{"compound": "Ti-Co-Ga compound Ti2CoGa", "space_group": "#123", "method": "DFT-r2SCAN", "magnetization M [Bohr magnetons per atom]": 0.52}
{"compound": "LiMnScCl6 (lithium manganese scandium chloride)", "space_group": "#163", "method": "r2SCAN+U", "magnetization M [Bohr magnetons per atom]": 0.00}
{"compound": "GaNpSn2Br8 (gallium neptunium tin bromide)", "space_group": "#10", "method": "r2SCAN+U", "magnetization M [Bohr magnetons per atom]": 0.33}
{"compound": "Hg2V3Cl8 (mercury vanadium chloride)", "space_group": "#12", "method": "r2SCAN+U+rVV10", "magnetization M [Bohr magnetons per atom]": 0.55}
{"compound": "TiVO4 (titanium vanadium oxide)", "space_group": "#5", "method": "r2SCAN+U", "magnetization M [Bohr magnetons per atom]": 0.17}
{"compound": "Rh-Au compound RhAu5", "space_group": "#38", "method": "DFT-r2SCAN", "magnetization M [Bohr magnetons per atom]": 0.00}
{"compound": "Ti5Al2Sb (titanium aluminum antimonide)", "space_group": "#140", "method": "DFT-r2SCAN", "magnetization M [Bohr magnetons per atom]": 0.00}
{"compound": "VIr2Pd", "space_group": "Amm2", "method": "DFT-r2SCAN", "magnetization M [Bohr magnetons per atom]": 0.03}
{"compound": "RuPd12Pt3", "space_group": "P4/mmm", "method": "DFT-r2SCAN", "magnetization M [Bohr magnetons per atom]": 0.47}
{"compound": "Li2CdCrCl6 (lithium cadmium chromium chloride)", "space_group": "#1", "method": "r2SCAN+U", "magnetization M [Bohr magnetons per atom]": 0.00}
{"compound": "CuCrV4O12 (copper chromium vanadium oxide)", "space_group": "#5", "method": "r2SCAN+U", "magnetization M [Bohr magnetons per atom]": 0.17}
{"compound": "Sr2La2CuTi3O12", "space_group": "#123", "method": "DFT-r2SCAN", "magnetization M [Bohr magnetons per atom]": 0.00}